Calculated properties

We ran r²SCAN on Ca3Pd6Al2 intermetallic (Im-3m, No. 229) and found that its shear modulus is 40.3 GPa, its Young's modulus is 105 GPa, its Poisson ratio is 0.30, its density is 6.28 g/cm³, its hydrostatic bulk modulus is 86.6 GPa and its universal anisotropy index is 0.38.

We ran r²SCAN on the sodium magnesium arsenide NaMgAs (P4/nmm, No. 129) and found that its shear modulus is 22.7 GPa, its Young's modulus is 56.5 GPa, its Poisson ratio is 0.24, its density is 2.96 g/cm³, its hydrostatic bulk modulus is 36.6 GPa and its universal anisotropy index is 0.53.

We ran r2SCAN+U on Fe2P2O7 (P21/c) and found that its shear modulus is 53.2 GPa, its Young's modulus is 136 GPa, its Poisson ratio is 0.28, its density is 3.89 g/cm³, its hydrostatic bulk modulus is 94.1 GPa and its universal anisotropy index is 1.0.

We ran r2SCAN+rVV10 on C22H28K2O14 (P-1) and found that its shear modulus is 8.8 GPa, its Young's modulus is 23.3 GPa, its Poisson ratio is 0.32, its density is 1.59 g/cm³, its hydrostatic bulk modulus is 18.4 GPa and its universal anisotropy index is 2.9.

When Mn2Rh9Pd (P4/mmm) is calculated with r²SCAN, the shear modulus is 117 GPa, the Young's modulus is 300 GPa, the Poisson ratio is 0.28, the density is 11.4 g/cm³, the hydrostatic bulk modulus is 227 GPa and the universal anisotropy index is 0.60.

We ran r²SCAN on Ge7 P12 Sr1 (R-3, No. 148) and found that its shear modulus is 35.4 GPa, its Young's modulus is 85.7 GPa, its Poisson ratio is 0.21, its density is 3.74 g/cm³, its hydrostatic bulk modulus is 49.1 GPa and its universal anisotropy index is 0.37.

When GdScGeH (I4/mmm) is calculated with r²SCAN, the shear modulus is 58.7 GPa, the Young's modulus is 141 GPa, the Poisson ratio is 0.20, the density is 6.42 g/cm³, the hydrostatic bulk modulus is 77.6 GPa and the universal anisotropy index is 0.13.

When the zirconium titanium germanide Zr2Ti3Ge4 (P2_1/c, No. 14) is calculated with r²SCAN, the shear modulus is 93.2 GPa, the Young's modulus is 229 GPa, the Poisson ratio is 0.23, the density is 6.67 g/cm³, the hydrostatic bulk modulus is 141 GPa and the universal anisotropy index is 0.06.

When Sr6In2Ga intermetallic (Fmmm, No. 69) is calculated with r²SCAN, the shear modulus is 13.8 GPa, the Young's modulus is 33.8 GPa, the Poisson ratio is 0.22, the density is 3.83 g/cm³, the hydrostatic bulk modulus is 20.1 GPa and the universal anisotropy index is 0.31.

We ran r²SCAN on the niobium molybdenum antimonide Nb2MoSb (Ama2, No. 40) and found that its shear modulus is 103 GPa, its Young's modulus is 263 GPa, its Poisson ratio is 0.28, its density is 9.48 g/cm³, its hydrostatic bulk modulus is 200 GPa and its universal anisotropy index is 0.14.

When Ba1 Be1 F1 O4 P1 (Cc, No. 9) is calculated with r²SCAN, the shear modulus is 41.6 GPa, the Young's modulus is 106 GPa, the Poisson ratio is 0.28, the density is 4.34 g/cm³, the hydrostatic bulk modulus is 78.3 GPa and the universal anisotropy index is 0.24. As measured, Ba1 Be1 F1 O4 P1 (babefphite, P1) has a density of 4.31 g/cm³ (measured specific gravity, natural mineral).

When the yttrium manganese chromium oxide YMnCrO6 (P-31c, No. 163) is calculated with r2SCAN+U, the shear modulus is 65.7 GPa, the Young's modulus is 175 GPa, the Poisson ratio is 0.33, the density is 4.79 g/cm³, the hydrostatic bulk modulus is 168 GPa and the universal anisotropy index is 1.6.

We ran r2SCAN+rVV10 on C21H30CuF6Sb (R3, No. 146) and found that its shear modulus is 4.9 GPa, its Young's modulus is 13.2 GPa, its Poisson ratio is 0.34, its density is 1.96 g/cm³, its hydrostatic bulk modulus is 14.0 GPa and its universal anisotropy index is 1.5.

When the hafnium tungsten silicide Hf2WSi2 (P4/mbm, No. 127) is calculated with r²SCAN, the shear modulus is 126 GPa, the Young's modulus is 310 GPa, the Poisson ratio is 0.23, the density is 12 g/cm³, the hydrostatic bulk modulus is 190 GPa and the universal anisotropy index is 0.22.

When SrAu2 intermetallic (P6/mmm, No. 191) is calculated with r²SCAN, the shear modulus is 18.3 GPa, the Young's modulus is 49.7 GPa, the Poisson ratio is 0.36, the density is 10.5 g/cm³, the hydrostatic bulk modulus is 51.0 GPa and the universal anisotropy index is 1.1.

We ran r²SCAN on MnPt2Cu6 (C2/m) and found that its shear modulus is 60.2 GPa, its Young's modulus is 162 GPa, its Poisson ratio is 0.35, its density is 12 g/cm³, its hydrostatic bulk modulus is 175 GPa and its universal anisotropy index is 1.4.

We ran r²SCAN on Sc3 Se2 Si1 (Immm, No. 71) and found that its shear modulus is 57.1 GPa, its Young's modulus is 140 GPa, its Poisson ratio is 0.22, its density is 4.33 g/cm³, its hydrostatic bulk modulus is 83.6 GPa and its universal anisotropy index is 0.40.

When CaMgAu2Ga2 intermetallic (P-3m1, No. 164) is calculated with r²SCAN, the shear modulus is 32.6 GPa, the Young's modulus is 85.1 GPa, the Poisson ratio is 0.30, the density is 8.25 g/cm³, the hydrostatic bulk modulus is 66.5 GPa and the universal anisotropy index is 0.75.

When Ca2MgAl intermetallic (Fm-3m, No. 225) is calculated with r²SCAN, the shear modulus is 23.1 GPa, the Young's modulus is 56.5 GPa, the Poisson ratio is 0.22, the density is 1.96 g/cm³, the hydrostatic bulk modulus is 33.8 GPa and the universal anisotropy index is 3.0.

We ran r2SCAN+rVV10 on ordered Sr2NI0.5Br0.5 (R-3m, No. 166) and found that its shear modulus is 31.1 GPa, its Young's modulus is 77.4 GPa, its Poisson ratio is 0.24, its density is 4.79 g/cm³, its hydrostatic bulk modulus is 50.4 GPa and its universal anisotropy index is 0.24.

We ran r²SCAN on SrCaB12 (P4/mmm) and found that its shear modulus is 105 GPa, its Young's modulus is 257 GPa, its Poisson ratio is 0.22, its density is 2.96 g/cm³, its hydrostatic bulk modulus is 154 GPa and its universal anisotropy index is 2.2.

When the lanthanum palladium germanide La2Pd6Ge (R-3m, No. 166) is calculated with r²SCAN, the shear modulus is 35.9 GPa, the Young's modulus is 98.1 GPa, the Poisson ratio is 0.37, the density is 9.58 g/cm³, the hydrostatic bulk modulus is 121 GPa and the universal anisotropy index is 0.14.

When Ca1 Ge1 O6 Se1 (P-31c, No. 163) is calculated with r²SCAN, the shear modulus is 69.1 GPa, the Young's modulus is 176 GPa, the Poisson ratio is 0.27, the density is 4.58 g/cm³, the hydrostatic bulk modulus is 118 GPa and the universal anisotropy index is 1.1.

We ran r2SCAN+U on MnAlO3 (P-1) and found that its shear modulus is 113 GPa, its Young's modulus is 288 GPa, its Poisson ratio is 0.27, its density is 4.58 g/cm³, its hydrostatic bulk modulus is 206 GPa and its universal anisotropy index is 0.38.

When YH3 (P63cm) is calculated with r²SCAN, the shear modulus is 58.0 GPa, the Young's modulus is 141 GPa, the Poisson ratio is 0.21, the density is 3.99 g/cm³, the hydrostatic bulk modulus is 80.8 GPa and the universal anisotropy index is 0.49. In the lab, YH3 (hexagonal (hcp metal sublattice), P-3c1) shows a bulk modulus of 71.9 GPa (pressure derivative 5.0, equation of state fit). In the lab, YH3 (hexagonal, P-3c1) shows a density of 3.946 g/cm³.

When AgPtScO4 (Imma) is calculated with r²SCAN, the shear modulus is 34.2 GPa, the Young's modulus is 95.0 GPa, the Poisson ratio is 0.39, the density is 7.53 g/cm³, the hydrostatic bulk modulus is 141 GPa and the universal anisotropy index is 0.73.

We ran r2SCAN+U on the lanthanum manganese oxide LaMnO4 (I4_1/amd, No. 141) and found that its shear modulus is 32.3 GPa, its Young's modulus is 88.4 GPa, its Poisson ratio is 0.37, its density is 4.78 g/cm³, its hydrostatic bulk modulus is 107 GPa and its universal anisotropy index is 7.0.

We ran r2SCAN+rVV10 on Sr6RhPt (Amm2) and found that its shear modulus is 12.0 GPa, its Young's modulus is 30.4 GPa, its Poisson ratio is 0.27, its density is 4.62 g/cm³, its hydrostatic bulk modulus is 20.7 GPa and its universal anisotropy index is 0.42.

We ran r²SCAN on B1 S2 Se1 Y4 (I-4m2, No. 119) and found that its shear modulus is 61.7 GPa, its Young's modulus is 150 GPa, its Poisson ratio is 0.21, its density is 4.89 g/cm³, its hydrostatic bulk modulus is 87.2 GPa and its universal anisotropy index is 0.53.

We ran r²SCAN on Sc2AgZn3 (Pmm2) and found that its shear modulus is 45.2 GPa, its Young's modulus is 115 GPa, its Poisson ratio is 0.28, its density is 6.17 g/cm³, its hydrostatic bulk modulus is 83.4 GPa and its universal anisotropy index is 0.37.

When cupromolybdite (Cu3Mo2O9) is calculated with r²SCAN, the shear modulus is 29.5 GPa, the Young's modulus is 75.3 GPa, the Poisson ratio is 0.28, the density is 4.51 g/cm³, the hydrostatic bulk modulus is 47.5 GPa and the universal anisotropy index is 1.3.

When C10H6Cl6CoN2 (P-4b2, No. 117) is calculated with r2SCAN+rVV10, the shear modulus is 8.2 GPa, the Young's modulus is 21.2 GPa, the Poisson ratio is 0.30, the density is 2.13 g/cm³, the hydrostatic bulk modulus is 17.2 GPa and the universal anisotropy index is 1.5.